DFT results

| crystal | symmetry | case | method | remark | result |
|---|---|---|---|---|---|
| LaScCo2GeSi | Imm2 | - | r2SCAN+rVV10 | - | density of states within about 0.4 eV of the Fermi energy 0.537 states/eV per atom |
| La₄Pt₃Zn | Pmm2, no. 25 | neutral vacant La site (next to 3 Pt and 4 Zn), relative to the pure elements, supercell of 32 atoms | DFT (r2SCAN) | - | energy of formation 2.56 eV |
| MgAu2F8 | C2/m | S substituting for F (site 1 of 3), 1 in 24 | r2SCAN+D4 | doubtful: it includes the strain energy of another functional's geometry | ΔE_sub 3.66 eV |
| SrScIn | - | thin (100)-oriented layer, with a thickness of about 7 Å, orientation given in the ordered crystal's own axes | TM | - | E_vac − E_F 3.30 eV |
| ordered LaIn₀.₅Ga₀.₅ | P4/mmm, no. 123 | Cu-for-Ga substitution, 1 of 8 replaced | DFT (r2SCAN) | - | ΔE_sub 1.08 eV |
| Ca2OsInO6 | P21/c | neutral Ca vacancy, 40-atom cell | hybrid DFT (HSE06) | not the ground state; doubtful | calculated largest gap near E_F 0.478 eV |
| NbRhAl₂ | - | thin (110)-oriented layer, with a thickness of about 8 Å, orientation given in the ordered crystal's own axes | hybrid DFT (HSE06) | - | calculated band-gap energy 0.00 eV |
| Al₇P₄As₃ | R3, no. 146 | - | DFT (PBEsol) | - | formation energy -0.51 eV atom⁻¹ |
| Pb₂Sn₂HgS₅ | Cm, no. 8 | - | PET-OMAD-S (machine-learned potential) | - | formation energy -0.43 eV atom⁻¹ |
| TaVB₃ | Cmcm, no. 63 | (001) surface plane, 6.1 Å thick film | DFT (PBEsol) | - | surface energy σ 3.60 J m-2 |
| CdCl2-type cobalt(II) chloride | - | isolated sheet, 1 ML | mTASK | - | CBM depth below vacuum 4.21 eV |
| ZrPdAs | P31m, no. 157 | Nb-for-Zr substitution, 1 of 9 replaced | r2SCAN-L | - | density of states within about 0.4 eV of the Fermi energy 0.613 states/eV per atom |